Calculated properties

Task: estimate the r²SCAN on r²SCAN+rVV10 geometries result for the reaction Hf-O + H2 → Hf-H + H-O of one molecule with one Hf-O bond in HfSiO4 (amorphous) (attack on Hf bonded to 6 O, cleaving one typical 2.06 Å bond to O that links 3 Hf, at 111° and 115° to that bond) (remark: barely checked against measurements; a learned potential made the glass; other bonds change too; probably about 0.2 eV too low, to judge by coupled cluster on molecules; the search is unsure in glasses with a metal; the attacked bond doesn't fully break).
Answer: energy of the transition state with respect to the separated reactants (free molecule and glass) 1.75 eV and ETS − E(lowest state of the molecule beside the bond) 1.67 eV

Task: estimate the PBE0-D3(BJ)//ωB97X-D3(BJ) result for the product complex of the gas-phase silylation HfF4 + SiH4 → Hf(SiH3)F3 + HF (singlet) (remark: not checked against measurements).
Answer: enthalpy relative to the separated reactants at 298 K 168.0 kJ/mol

Q: What does PBEsol Born charges give for the cell's unreacted N-H bonds (11, held in place) around the step N-H* + Hf(NEtMe)4 → N-Hf(NEtMe)3* + HNEtMe on AlN(10-10) fully covered with Al–NH2 and N–H groups (one adsorbate per top-layer Al or N) (cell area 0.9 nm²) (remark: not checked against measurements; rough, from few k-points)?
A: The total IR absorption intensity of these bonds' stretches in the step's initial state (E-field along the surface normal) is 116 km/mol.

Task: estimate the HSE06 on r²SCAN+rVV10 geometries result for rutile TiO2 with 2 Al for Ti and 1 O vacancy in 16 formula units (lowest arrangement found, (101) film at 0% biaxial strain, space group Fmm2) (remark: not checked against measurements; functionals give different space groups; for one orientation of the dopants).
Answer: theoretical bandgap energy 3.51 eV

Q: What does ωB97M-V//ωB97X-D3(BJ) give for the gas-phase dissociation HfCp(NH2)3 → HfCp(NH2)2 + NH2 (remark: not checked against measurements)?
A: The 0 K bond dissociation energy is 4.42 eV.

Q: What does detailed balance with unit sticking on rev-vdW-DF2 give for RuCp2 adsorbed on Ru(10-15) (remark: this method missed its lab check on binding energies; some starts fell apart, so it may be short-lived)?
A: The log10 of the desorption rate constant in s⁻¹ at 200 °C is -21.0, the log10 of the desorption rate constant in s⁻¹ at 300 °C is -14.5 and the log10 of the desorption rate constant in s⁻¹ at 400 °C is -9.9.

Q: What does HISS give for V_O with 2 added Cl near the a-SiO2/a-InGaZnO4 interface (0.8 Å deep in a-InGaZnO4, measured from interface 1) (remark: one site in one model; a lower structure may be missing; includes a wider rearrangement of the stack; not checked against measurements)?
A: The total detachment energy of 2 Cl to free atoms, Fermi level at midgap of amorphous InGaZnO4 is 1.84 eV and the energy required to remove 2 Cl as free atoms, with EF at the CBM of amorphous InGaZnO4 is 5.39 eV.

Q: What does HSE06 on r²SCAN+rVV10 geometries give for NaCl-type GaN with Zr on 6.25% of cation sites, compensated by 2.08% cation-site vacancies (relaxed lattice parameters and positions (zero stress), one Ga44Zr3N48 SQS, no configurational averaging) (remark: not checked against measurements)?
A: The VBM position with the wurtzite VBM as zero, anion-aligned is -0.71 eV and the conduction-band offset relative to the wurtzite phase, aligned at the anions is -1.01 eV.

Task: estimate the r²SCAN+rVV10//rev-vdW-DF2 result for *SiClF → *SiCl + *F on Mo5Si3(110) (Si-terminated) (remark: not checked against measurements).
Answer: energy of reaction with all species adsorbed separately 0.38 eV

Q: What does r²SCAN ΔSCF on HSE06 geometries give for the mean line of the regular O atoms inside the amorphous HfSiO4 in a stack of Si(001)–HfSiO4 interface (remark: one small model of the interface)?
A: The XPS binding energy of O 1s from the silicon valence-band edge, calibrated to a single measured peak is 531.48 eV.

Q: What does B2GP-PLYP-D3(BJ)//ωB97X-D3(BJ) give for gaseous Ni(NH2) (name: amidonickel) (remark: not checked against measurements; the double hybrid and the other functionals disagree; spin-contaminated; an electronic state is unsure)?
A: The ionization energy (adiabatic) is 6.65 eV.

Task: estimate the r²SCAN ΔSCF on r²SCAN+rVV10 geometries result for a C atom (in C8H11O2Si; bonded to H and 2 C; one of 5 alike) of reacted SiPh(OMe)3 (split into C8H11O2Si (on O) and CH3O (on Si)) on dried amorphous SiO2, with strained, exposed Si and 1.4 free OH per nm² (coverage 0.69 per nm²) (remark: not checked against measurements; one small patch, and a learned potential made the glass; the surface is metastable, as it has a lower form; other products may be lower).
Answer: core-level C 1s binding-energy shift (relative to C bonded to H and 2 C in gaseous SiPh(OMe)3, 1.39 and 1.39 Å from its heavy neighbours) -0.61 eV, initial-state part of the C 1s shift (relative to C bonded to H and 2 C in gaseous SiPh(OMe)3, 1.39 and 1.39 Å from its heavy neighbours) -0.02 eV and final-state (screening) part of the C 1s shift (relative to C bonded to H and 2 C in gaseous SiPh(OMe)3, 1.39 and 1.39 Å from its heavy neighbours) -0.59 eV

Task: estimate the r²SCAN+rVV10 result for the reaction Al-O + NH3 → Al-NH2 + H-O of one molecule with one Al-O bond in HfAl2O5 (amorphous) (at a representative 1.79 Å Al–O bond, with the attacked Al coordinated by 4 O, and the leaving O by 1 Al and 2 Hf at 120° and 128° to that bond) (remark: not checked against measurements; a learned potential made the glass; other bonds change too; the search is unsure in glasses with a metal).
Answer: encounter complex energy relative to the infinitely separated molecule and glass 0.04 eV

Task: estimate the DD-r²SCAN + one-dimensional multiphonon theory with HSE06 coupling result for a fluorine substitutional on carbon in 4H-SiC in P6_3mc (at the k site of C, total magnetic moment 0 μ_B for q = +1 and 1 μ_B for q = 0) (remark: from an extrapolated curve; near or past the s-wave limit, so it only shows fast capture; such values missed their lab check badly, and real capture can be far faster).
Answer: electron capture cross section by direct multiphonon emission at 300 K for the defect in charge state +1 7.8e-13 cm²

Task: estimate the DD-PBE0 on HSE06 geometries result for a silicon vacancy defect complexed with a carbon substitutional on silicon in β-Si3N4 (charge 0, spin 1, about C1 symmetry, nucleus: Si with 4 N at 1.70 to 1.84 Å, 3.02 Å from the atom with the most spin) (remark: the ground state is unsure).
Answer: spin-up minus spin-down electron count in the atom's Voronoi cell -0.001 electrons

Q: What does optB88-vdW//rev-vdW-DF2 give for the reaction Sc(CH3C(CH2)CH3)Cp2* → ScCp2* + CH3C(CH2)CH3* on Al/Sc-terminated Al3Sc(111) (remark: this method puts whole depositions too far uphill)?
A: The energy of reaction with all species adsorbed separately is -0.54 eV.